DFT-r2SCAN run on beta-RuP4, T = 300 K finished: phonon frequency below which 50% of the heat is carried for a grain size of 100 nm = 126 cm^-1, phonon frequency below which 90% of the heat is carried for a grain size of 100 nm = 233 cm^-1
r²SCAN+U run on CoFeTa4O12 (#65), T = 300 K finished: phonon frequency below which 50% of the heat is carried for a grain size of 100 nm = 93 cm^-1, phonon frequency below which 90% of the heat is carried for a grain size of 100 nm = 285 cm^-1
DFT-r2SCAN run on Ba2ZnIrO6 (#225), T = 600 K finished: phonon frequency below which 50% of the heat is carried for a grain size of 100 nm = 77 cm^-1, phonon frequency below which 90% of the heat is carried for a grain size of 100 nm = 213 cm^-1
r²SCAN+U run on VP2O7 (#43), T = 600 K finished: phonon frequency below which 50% of the heat is carried for a grain size of 100 nm = 111 cm^-1, phonon frequency below which 90% of the heat is carried for a grain size of 100 nm = 740 cm^-1
DFT-r2SCAN run on CoP2 (#14), T = 300 K finished: phonon frequency below which 50% of the heat is carried for a grain size of 100 nm = 183 cm^-1, phonon frequency below which 90% of the heat is carried for a grain size of 100 nm = 287 cm^-1
DFT-r2SCAN run on NaP2 (C2/m), at 600 K finished: phonon frequency below which 50% of the heat is carried for a grain size of 100 nm = 88 cm^-1, phonon frequency below which 90% of the heat is carried for a grain size of 100 nm = 453 cm^-1
DFT-r2SCAN run on GdCuO2 (R-3m), at 300 K finished: phonon frequency below which 50% of the heat is carried for a grain size of 100 nm = 60 cm^-1, phonon frequency below which 90% of the heat is carried for a grain size of 100 nm = 157 cm^-1
DFT-r2SCAN run on MgSiO3 (Pbca), at 600 K finished: phonon frequency below which 50% of the heat is carried for a grain size of 100 nm = 104 cm^-1, phonon frequency below which 90% of the heat is carried for a grain size of 100 nm = 367 cm^-1
r²SCAN+rVV10 run on In4SnSe8 (#160), T = 300 K finished: phonon frequency below which 50% of the heat is carried for a grain size of 100 nm = 30 cm^-1, phonon frequency below which 90% of the heat is carried for a grain size of 100 nm = 93 cm^-1
DFT-r2SCAN run on MgCdGe2P4 (#82), T = 300 K finished: phonon frequency below which 50% of the heat is carried for a grain size of 100 nm = 63 cm^-1, phonon frequency below which 90% of the heat is carried for a grain size of 100 nm = 164 cm^-1
r²SCAN+rVV10 run on NdTeCl (#129), T = 600 K finished: phonon frequency below which 50% of the heat is carried for a grain size of 100 nm = 75 cm^-1, phonon frequency below which 90% of the heat is carried for a grain size of 100 nm = 198 cm^-1
DFT-r2SCAN run on In2GeS4 (Pnma), at 300 K finished: phonon frequency below which 50% of the heat is carried for a grain size of 100 nm = 51 cm^-1, phonon frequency below which 90% of the heat is carried for a grain size of 100 nm = 107 cm^-1
r²SCAN+rVV10 run on KHo2CuSe4 (#63), T = 300 K finished: phonon frequency below which 50% of the heat is carried for a grain size of 100 nm = 46 cm^-1, phonon frequency below which 90% of the heat is carried for a grain size of 100 nm = 98 cm^-1
DFT-r2SCAN run on Ga2GeS (#122), T = 300 K finished: phonon frequency below which 50% of the heat is carried for a grain size of 100 nm = 61 cm^-1, phonon frequency below which 90% of the heat is carried for a grain size of 100 nm = 130 cm^-1
DFT-r2SCAN run on RbLaO2 (#166), T = 600 K finished: phonon frequency below which 50% of the heat is carried for a grain size of 100 nm = 84 cm^-1, phonon frequency below which 90% of the heat is carried for a grain size of 100 nm = 229 cm^-1
r²SCAN+rVV10 run on SbTeI (#12), T = 300 K finished: phonon frequency below which 50% of the heat is carried for a grain size of 100 nm = 36 cm^-1, phonon frequency below which 90% of the heat is carried for a grain size of 100 nm = 125 cm^-1